Computed values

Crystal	Symmetry	System	Method	Remark	Result
La3Bi2Te	Immm	-	optPBE-vdW	-	density of states within about 0.2 eV of the Fermi level 0.422 states/eV per atom
ordered Sn0.25Ge0.75O2	P2/m	neutral vacancy on the oxygen sublattice (V_O) (site 4 of 4), 48-site supercell, all Δμ = 0 relative to the elemental phases	HSE06	doubtful: it includes the strain energy of another functional's geometry	formation energy 5.06 eV
CoPt3Ni3	R3m	-	r2SCAN	-	density of states within about 0.2 eV of the Fermi level 0.900 states/eV per atom; spin polarisation near the Fermi level -61.64 %; largest spin moment on one atom 2.056 μB
Te4AsP3S2	Cm	-	rVV10	-	volume 27.0 Å³/atom
Hf4CoBi2	I4/mcm	-	PBEsol	-	calculated band gap 0.00 eV
CaCu2Ge	P63/mmc	-	LDA	doubtful: it includes the strain energy of another functional's geometry	formation energy -0.30 eV/atom
Cu2ZnSiS4	Pmn21	-	PBEsol	-	formation energy -0.59 eV/atom
NaHgSe	C2/m	neutral Na-on-Hg antisite, 24-atom cell, from the pure elements	TM	doubtful: it includes the strain energy of another functional's geometry	formation energy -0.20 eV
CuSe	Cmcm	bromine replacing selenium (Br_Se) (4-fold site), 1 out of 18	PET-OMat-S (machine-learned potential)	-	substitution energy -0.01 eV
CsTlO2	R-3m	(11-20) face, d_slab = 5.3 Å	HSE06	-	surface energy 0.18 J/m2
luzonite Cu3AsS4	-	chromium replacing arsenic (Cr_As), 1 out of 4	PBEsol	-	density of states within about 0.4 eV of the Fermi level 0.304 states/eV per atom; spin polarisation near the Fermi level 18.47 %; net spin moment of the cell 0.952 μB; largest spin moment on one atom 1.344 μB
Zr2PtSi2	P4/mbm	(100) face, d_slab = 12.7 Å	PBEsol	-	surface energy 2.16 J/m2